Computed values

At the r²SCAN level, ScGaO3 in R32 (remark: doubtful) shows a hole mass (harmonic mean over directions) of 1.453 m_e.